First-principles data

rhombohedral TiSnSe₂ (R3̄m) by r²SCAN => imaginary dielectric function ε2 (interband only) at 3 eV 7.8, imaginary dielectric function ε2 (interband only) at 5 eV 7.4
tetragonal HfZrPd₂Cu₂In₂ (P4̄m2) by r²SCAN => imaginary dielectric function ε2 (interband only) at 0.5 eV 14, imaginary dielectric function ε2 (interband only) at 0.75 eV 23, imaginary dielectric function ε2 (interband only) at 1 eV 30, imaginary dielectric function ε2 (interband only) at 1.25 eV 29, imaginary dielectric function ε2 (interband only) at 1.5 eV 25, imaginary dielectric function ε2 (interband only) at 2 eV 13
tetragonal Co₄ZnAl₅ (P4/mmm) by r²SCAN => imaginary dielectric function ε2 (interband only) at 3 eV 13, imaginary dielectric function ε2 (interband only) at 5 eV 11
LuRu (Pm-3m) by r²SCAN => imaginary dielectric function ε2 (interband only) at 0.5 eV 19, imaginary dielectric function ε2 (interband only) at 0.75 eV 7.0, imaginary dielectric function ε2 (interband only) at 1 eV 3.1, imaginary dielectric function ε2 (interband only) at 1.25 eV 4.7, imaginary dielectric function ε2 (interband only) at 1.5 eV 5.4, imaginary dielectric function ε2 (interband only) at 2 eV 8.3
Ho2Pd2In (P4/mbm) by r²SCAN => imaginary dielectric function ε2 (interband only) at 3 eV 11, imaginary dielectric function ε2 (interband only) at 5 eV 5.9
cubic ZrTi₃N (Pm3̄m) by r²SCAN => imaginary dielectric function ε2 (interband only) at 0.5 eV 52, imaginary dielectric function ε2 (interband only) at 0.75 eV 42, imaginary dielectric function ε2 (interband only) at 1 eV 39, imaginary dielectric function ε2 (interband only) at 1.25 eV 29, imaginary dielectric function ε2 (interband only) at 1.5 eV 23, imaginary dielectric function ε2 (interband only) at 2 eV 22
orthorhombic ZrTi₂Rh (Immm) by r²SCAN => imaginary dielectric function ε2 (interband only) at 0.5 eV 61, imaginary dielectric function ε2 (interband only) at 0.75 eV 49, imaginary dielectric function ε2 (interband only) at 1 eV 47, imaginary dielectric function ε2 (interband only) at 1.25 eV 41, imaginary dielectric function ε2 (interband only) at 1.5 eV 34, imaginary dielectric function ε2 (interband only) at 2 eV 25
Rh2IrS6 (C2/m) by r²SCAN => imaginary dielectric function ε2 (interband only) at 3 eV 17, imaginary dielectric function ε2 (interband only) at 5 eV 10